Crystal, Symmetry, Functional, Net magnetic moment [μB/atom]
TlBiOF2, "P4/nmm, tetragonal", vdW-DF-cx, 0.00